Calculated properties

When the gas-phase dissociation MoO2(NMe2)⁺ → MoO2 + NMe2⁺ is calculated with ωB97M-V//ωB97X-D3(BJ) (remark: not checked against measurements; a ground state's spin is unsure; the ion is taken intact, though it has a lower isomer), the dissociation energy at 0 K is 4.55 eV.